Computed values

When an oxygen self-interstitial in beta-magnesium pyrovanadate is calculated with r2SCAN with HSE06 band edges, the number of singly occupied orbitals in the +2 charge state is 2, the number of singly occupied orbitals in the +1 charge state is 1, the number of singly occupied orbitals in the 0 charge state is 0.00 and the number of singly occupied orbitals in the -2 charge state is 0.00.
We ran r2SCAN+rVV10 with HSE06 band edges on arsenic-site germanium in SbAs$_{3}$Se$_{6}$ (space group P2$_{1}$/m) (Wyck. 2e, frac. coords [0.91, 0.25, 0.15]) and found that its number of singly occupied orbitals in the 0 charge state is 1 and its number of singly occupied orbitals in the -1 charge state is 0.00.
When a vacancy on the nitrogen sublattice in ScGa$_{7}$N$_{8}$ (space group Cm) (2a position with (x, y, z) = (0.76, 0, 0.65)) is calculated with r2SCAN with HSE06 band edges (remark: further charges may be stable), the number of singly occupied orbitals in the +3 charge state is 0.00, the number of singly occupied orbitals in the +2 charge state is 1, the number of singly occupied orbitals in the +1 charge state is 0.00, the number of singly occupied orbitals in the 0 charge state is 1 and the number of singly occupied orbitals in the -1 charge state is 0.00.
We ran r2SCAN with HSE06 band edges on oxygen-site nitrogen in Ca$_{2}$HfZrO$_{6}$ (space group P2$_{1}$/c) (Wyck. 4e, frac. coords [0.14, 0.2, 0.44]) (remark: further charges may be stable) and found that its number of singly occupied orbitals in the +3 charge state is 2, its number of singly occupied orbitals in the +2 charge state is 1, its number of singly occupied orbitals in the 0 charge state is 1 and its number of singly occupied orbitals in the -1 charge state is 0.00.